r2SCAN with semicore states run on amorphous In-Ga-Zn oxide (In:Ga:Zn = 1:1:4), O atom (bonded to 1 In and 3 Zn at 1.96 to 2.16 Å), defect-free, quenched sample 4 (remark: such values missed their lab check; a learned potential made the glass) finished: ¹⁷O quadrupole coupling constant (C_Q) = -2.22 MHz
HSE06 on r2SCAN geometries run on amorphous In-Ga-Zn-O (In:Ga:Zn = 1:4:1), O atom (bonded to 3 Ga; 3.59 Å from the defect) at interstitial H (charge -1; as H on metal; nearest metals Ga at 1.6 Å, Ga at 2.2 Å, Ga at 3.2 Å, Ga at 3.3 Å and In at 3.4 Å) (remark: such values missed their lab check; a learned potential made the glass; usually not the lowest form at this charge; includes a lasting rearrangement of the glass) finished: ¹⁷O quadrupole coupling constant (C_Q) = 4.51 MHz